Relaxed structures from a DFT study of the etch step F2(g) → F (on 1 Ge) + F (on 1 Si) (F2 breaking its F-F bond) on bare Si0.5Ge0.5(100), with buckled dimers (p(2×2))

They can include metastable forms, forms that only their symmetry keeps from distorting, and reference structures, such as a clean host or a free molecule. Many lattices were held, and may come from another functional. Learned potentials proposed many of the starting structures, and made any amorphous part.

A slab (2 F, 28 Ge, 16 H and 28 Si atoms), relaxed in r2SCAN+rVV10 with the first 32 atoms held:
74
Lattice="11.0667 0 0 0 11.0667 0 0 0 25" pbc="T T F"
H 3.598 0.842 6.015
H 9.121 0.841 6.005
H 4.704 1.916 6.021
H 10.257 1.954 6.036
H 0.807 3.582 6.037
H 6.372 3.599 6.016
H 1.93 4.685 6.029
H 7.483 4.721 6.046
H 9.133 6.326 6.044
H 3.584 6.371 6
H 4.724 7.489 6.036
H 10.237 7.505 6.044
H 0.831 9.102 6.049
H 6.342 9.119 6.042
H 1.928 10.234 6.016
H 7.467 10.225 6.018
Ge 2.767 0 6.959
Ge 8.3 0 6.959
Si 0 2.767 6.959
Ge 5.533 2.767 6.959
Ge 2.767 5.533 6.959
Si 8.3 5.533 6.959
Si 0 8.3 6.959
Si 5.533 8.3 6.959
Si 1.383 1.383 8.343
Ge 6.917 1.383 8.343
Si 4.15 4.15 8.343
Ge 9.683 4.15 8.343
Si 1.383 6.917 8.343
Si 6.917 6.917 8.343
Ge 4.15 9.683 8.343
Ge 9.683 9.683 8.343
Si 2.711 2.822 9.67
Si 0.045 5.523 9.701
Ge 5.55 5.513 9.732
Ge 2.767 8.26 9.744
Si 8.251 8.314 9.689
Si 5.538 11.063 9.723
Ge 0.001 0.04 9.767
Ge 8.352 2.716 9.794
Ge 4.093 1.405 10.998
Ge 9.659 6.911 10.991
Si 1.409 9.687 11.049
Si 1.346 4.135 11.127
Si 6.961 4.138 11.076
Ge 4.182 6.904 11.23
Ge 6.903 9.69 11.169
Si 9.73 1.386 11.26
Si 2.727 0.01 12.361
Ge 5.533 2.778 12.428
Si 8.277 5.55 12.377
Ge 11.032 8.354 12.387
Si 0.048 2.774 12.59
Ge 2.736 5.47 12.608
Si 5.563 8.3 12.631
Ge 8.339 11.047 12.671
Si 4.13 9.797 13.801
Si 1.483 1.342 13.856
Ge 9.595 4.181 13.901
Si 7.036 6.905 13.88
Ge 1.358 6.986 13.964
Si 9.687 9.529 13.978
Ge 6.982 1.523 14.057
Ge 4.073 4.006 14.067
Si 4.835 0.767 14.684
Si 6.194 4.868 14.667
Si 10.291 6.302 14.702
Si 0.406 10.662 15.024
Ge 2.233 8.997 15.06
Ge 3.082 2.233 15.549
Ge 8.638 7.89 15.514
Ge 7.888 3.319 15.564
F 0.08 0.015 16.543
F 2.706 8.603 16.711

A slab (2 F, 28 Ge, 16 H and 28 Si atoms), relaxed in r2SCAN+rVV10 with the first 32 atoms held:
74
Lattice="11.0667 0 0 0 11.0667 0 0 0 25" pbc="T T F"
H 3.598 0.842 6.015
H 9.121 0.841 6.005
H 4.704 1.916 6.021
H 10.257 1.954 6.036
H 0.807 3.582 6.037
H 6.372 3.599 6.016
H 1.93 4.685 6.029
H 7.483 4.721 6.046
H 9.133 6.326 6.044
H 3.584 6.371 6
H 4.724 7.489 6.036
H 10.237 7.505 6.044
H 0.831 9.102 6.049
H 6.342 9.119 6.042
H 1.928 10.234 6.016
H 7.467 10.225 6.018
Ge 2.767 0 6.959
Ge 8.3 0 6.959
Si 0 2.767 6.959
Ge 5.533 2.767 6.959
Ge 2.767 5.533 6.959
Si 8.3 5.533 6.959
Si 0 8.3 6.959
Si 5.533 8.3 6.959
Si 1.383 1.383 8.343
Ge 6.917 1.383 8.343
Si 4.15 4.15 8.343
Ge 9.683 4.15 8.343
Si 1.383 6.917 8.343
Si 6.917 6.917 8.343
Ge 4.15 9.683 8.343
Ge 9.683 9.683 8.343
Si 2.716 2.809 9.675
Si 0.045 5.521 9.7
Ge 5.546 5.522 9.722
Ge 2.763 8.273 9.743
Si 8.245 8.315 9.69
Si 5.541 11.054 9.725
Ge 0.005 0.04 9.769
Ge 8.34 2.727 9.794
Ge 4.094 1.381 11.008
Ge 9.649 6.903 10.984
Si 1.35 4.127 11.122
Si 6.947 4.155 11.072
Si 1.408 9.688 11.068
Si 9.717 1.383 11.245
Ge 4.186 6.918 11.217
Ge 6.904 9.687 11.185
Ge 5.55 2.756 12.392
Si 8.275 5.544 12.386
Ge 11.016 8.35 12.377
Si 2.752 11.04 12.404
Si 0.024 2.78 12.573
Ge 2.727 5.495 12.576
Si 5.558 8.291 12.651
Ge 8.347 11.055 12.678
Si 1.394 1.286 13.826
Ge 9.586 4.166 13.911
Si 7.072 6.937 13.901
Ge 1.358 6.997 13.949
Si 4.124 9.753 13.863
Ge 6.933 1.519 13.998
Ge 4.18 4.117 13.983
Si 9.7 9.534 13.974
Si 6.309 4.88 14.673
Si 10.308 6.286 14.691
Si 5.072 0.451 15.045
Si 0.442 10.58 15.049
Ge 3.287 2.113 15.076
Ge 2.268 8.914 15.153
Ge 8.683 7.899 15.52
Ge 7.898 3.249 15.556
F 0.086 11.031 16.551
F 2.828 2.524 16.725
